When the reaction Si-Si + HCl → Si-Cl + H-Si of one molecule with one Si-Si bond in hydrogenated amorphous silicon carbide (SiC:H) with 42% H (modelled as Si40C44H60) (at one 2.39 Å bond picked as typical, with the attacked Si bonded to 2 C and 2 Si, and the leaving Si to 1 H, 2 C and 1 Si at angles of 98°, 116° and 116° to the bond) is calculated with transition-state theory on r2SCAN+rVV10 (remark: not checked against measurements; the glass is a bond-switching model; no tunnelling or back reaction), the log10 of the prefactor in s⁻¹ (including the zero-point term, 25 °C) is 13.8, the log10 of the rate constant in s⁻¹ (once the molecule is beside the bond, 400 °C) is 5.2, the log10 of the rate per bond in s⁻¹ (in equilibrium with the gas at 1 bar, 400 °C) is -3.6, the log10 of the prefactor in s⁻¹ (including the zero-point term, 400 °C) is 13.1, the log10 of the rate constant in s⁻¹ (once the molecule is beside the bond, 900 °C) is 8.4 and the log10 of the rate per bond in s⁻¹ (in equilibrium with the gas at 1 bar, 900 °C) is 0.4.